IGZO (InGaZnO4) (No. 10), (V(Zn) + N(O)) complex, ordered cation arrangement, at the O site with 2 Ga and 2 Zn nearest neighbours, mean distance 1.99 Å, net magnetization 1 μB in charge state +2 and 2 μB in charge state +1, metastable structure in charge state +2 by DD-r2SCAN (remark: the same atoms are lower as another defect; the carrier changes its orbital on the way; from an extrapolated curve; such barriers missed their lab check, and real ones can be far lower) -> classical electron trapping barrier from configuration-coordinate potential energy curves, defect charge +2 before capture 0.04 eV, classical hole capture barrier at charge +1 from the configuration coordinate diagram 0.00 eV
4H-SiC (P63mc), Mg on Si's site next to interstitial C, on the quasi-cubic site of Si, net spin 1 μB at charge +1 and 0 μB at charge 0, in a metastable form at charge +1 by HSE06 (remark: such barriers missed their lab check, and real ones can be far lower) -> classical hole capture barrier at charge 0 from the configuration coordinate diagram 0.00 eV, Marcus barrier height for hole trapping at the defect with charge 0 0.01 eV
zinc-blende boron nitride, Co(B) defect, total spin moment of 2 μB in the 0 charge state and 3 μB in the -1 charge state by HISS (remark: from an extrapolated curve; such barriers missed their lab check, and real ones can be far lower) -> classical hole capture barrier at charge -1 from the configuration coordinate diagram 1.49 eV
zinc-blende gallium arsenide (No. 216), Na(Ga) defect, total spin moment of 1 μB in the -1 charge state and 0 μB in the -2 charge state by DD-r2SCAN (remark: from an extrapolated curve; such barriers missed their lab check, and real ones can be far lower) -> classical hole capture barrier at charge -2 from the configuration coordinate diagram 0.17 eV, Marcus barrier height for hole trapping at the defect with charge -2 0.10 eV
rutile (titanium dioxide), Rh(Ti) defect, total spin moment of 1 μB in the 0 charge state and 0 μB in the -1 charge state by HSE06 (remark: depends on the cell's size; the host also self-traps holes; such barriers missed their lab check, and real ones can be far lower) -> classical hole capture barrier at charge -1 from the configuration coordinate diagram 0.11 eV, Marcus barrier height for hole trapping at the defect with charge -1 0.10 eV
wurtzite ZnO (P63mc), Re on Zn's site, net spin 1 μB at charge +4 and 2 μB at charge +3 by r2SCAN (remark: an unsure charge correction; one charge would lose its carrier to a band; from an extrapolated curve; such barriers missed their lab check, and real ones can be far lower) -> classical electron trapping barrier from configuration-coordinate potential energy curves, defect charge +4 before capture 0.26 eV, Marcus electron-capture barrier, q = +4 0.34 eV, Marcus barrier height for hole trapping at the defect with charge +3 0.59 eV
wurtzite AlN (P63mc), C on Al's site, net spin 1 μB at charge +2 and 0 μB at charge +1 by DD-r2SCAN (remark: one vibration describes it poorly; such barriers missed their lab check, and real ones can be far lower) -> classical hole capture barrier at charge +1 from the configuration coordinate diagram 0.48 eV
wurtzite gallium nitride (No. 186), (F(i) + P(N)) complex, total spin moment of 1 μB in the +2 charge state and 0 μB in the +1 charge state, with a metastable structure in the +1 charge state by HISS (remark: it has rearranged away from the named sites; one charge is never the lowest (negative U); such barriers missed their lab check, and real ones can be far lower) -> classical electron trapping barrier from configuration-coordinate potential energy curves, defect charge +2 before capture 1.67 eV, Marcus electron-capture barrier, q = +2 0.54 eV, classical hole capture barrier at charge +1 from the configuration coordinate diagram 0.51 eV, Marcus barrier height for hole trapping at the defect with charge +1 0.55 eV
HfZrO4 (Pc), Ta on Hf's site next to interstitial H, net spin 0 μB at charge 0 and 1 μB at charge -1, in a metastable form at charge -1 by HISS (remark: from an extrapolated curve; such barriers missed their lab check, and real ones can be far lower) -> classical electron trapping barrier from configuration-coordinate potential energy curves, defect charge 0 before capture 0.01 eV
beta-Ga2O3 (C2/m), S on O's site next to a vacancy of O, on the O site with 3 Ga neighbours at a mean 1.91 Å and the O site with 3 Ga neighbours at a mean 1.87 Å, net spin 1 μB at charge +1 and 0 μB at charge 0, in a metastable form at charge +1 by DD-r2SCAN (remark: one charge is never the lowest (negative U); such barriers missed their lab check, and real ones can be far lower) -> classical electron trapping barrier from configuration-coordinate potential energy curves, defect charge +1 before capture 0.37 eV, Marcus electron-capture barrier, q = +1 0.43 eV
zinc-blende ZnS (No. 216), Ag(Zn) defect, total spin moment of 2 μB in the +1 charge state and 1 μB in the 0 charge state by HISS (remark: such barriers missed their lab check, and real ones can be far lower) -> classical hole capture barrier at charge 0 from the configuration coordinate diagram 0.02 eV
monoclinic hafnia, (V(O) + V(O)) complex, on O bonded to 4 Hf at 2.20 Å on average and O bonded to 3 Hf at 2.08 Å on average, magnetization 0 μB per cell at charge +2 and 1 μB per cell at charge +1, not the lowest-energy form at charge +2 by HSE06 (remark: the pair isn't bound at some charges; such barriers missed their lab check, and real ones can be far lower) -> classical electron trapping barrier from configuration-coordinate potential energy curves, defect charge +2 before capture 0.54 eV, Marcus electron-capture barrier, q = +2 0.49 eV
zinc-blende AlAs (F-43m), Al on As's site, net spin 2 μB at charge +2 and 3 μB at charge +1 by r2SCAN (remark: one charge is never the lowest (negative U); one charge would lose its carrier to a band; such barriers missed their lab check, and real ones can be far lower) -> classical hole capture barrier at charge +1 from the configuration coordinate diagram 0.18 eV
sapphire (aluminum oxide), As(Al) defect, total spin moment of 1 μB in the -1 charge state and 0 μB in the -2 charge state by DD-r2SCAN (remark: such barriers missed their lab check, and real ones can be far lower) -> classical electron trapping barrier from configuration-coordinate potential energy curves, defect charge -1 before capture 0.29 eV, Marcus electron-capture barrier, q = -1 0.15 eV
β-silicon nitride, (Ti(Si) + C(Si)) complex, total spin moment of 1 μB in the -1 charge state and 0 μB in the -2 charge state, with a metastable structure in the -1 charge state by r2SCAN (remark: the spin is unsure; such barriers missed their lab check, and real ones can be far lower) -> classical electron trapping barrier from configuration-coordinate potential energy curves, defect charge -1 before capture 0.27 eV, Marcus electron-capture barrier, q = -1 0.14 eV, Marcus barrier height for hole trapping at the defect with charge -2 0.42 eV
bixbyite indium(III) oxide (No. 206), N(O) defect, total spin moment of 1 μB in the 0 charge state and 0 μB in the -1 charge state by HSE06 (remark: the host also self-traps holes; such barriers missed their lab check, and real ones can be far lower) -> classical hole capture barrier at charge -1 from the configuration coordinate diagram 0.47 eV, Marcus barrier height for hole trapping at the defect with charge -1 0.20 eV
alpha-quartz SiO2 (P3221), vacancy of O next to interstitial H, net spin 0 μB at charge +1 and 1 μB at charge 0 by HISS (remark: one charge is never the lowest (negative U); one vibration describes it poorly; from an extrapolated curve; such barriers missed their lab check, and real ones can be far lower) -> classical electron trapping barrier from configuration-coordinate potential energy curves, defect charge +1 before capture 0.14 eV, Marcus electron-capture barrier, q = +1 0.03 eV
monoclinic ZrO2 (P21/c), N on O's site, on the O site with 3 Zr neighbours at a mean 2.09 Å, net spin 0 μB at charge +3 and 1 μB at charge +2, in a metastable form at charge +3 by HISS (remark: one charge is never the lowest (negative U); a lower electronic state was found; the host also self-traps holes; such barriers missed their lab check, and real ones can be far lower) -> classical hole capture barrier at charge +2 from the configuration coordinate diagram 0.04 eV, Marcus barrier height for hole trapping at the defect with charge +2 0.04 eV
diamond cubic silicon, (Te(Si) + B(Si)) complex, total spin moment of 0 μB in the +1 charge state and 1 μB in the 0 charge state by r2SCAN (remark: depends on the cell's size; such barriers missed their lab check, and real ones can be far lower) -> classical electron trapping barrier from configuration-coordinate potential energy curves, defect charge +1 before capture 0.08 eV, Marcus electron-capture barrier, q = +1 0.05 eV
zinc-blende indium phosphide, P(In) defect, total spin moment of 0 μB in the +2 charge state and 1 μB in the +1 charge state by HISS (remark: from an extrapolated curve; such barriers missed their lab check, and real ones can be far lower) -> classical electron trapping barrier from configuration-coordinate potential energy curves, defect charge +2 before capture 0.10 eV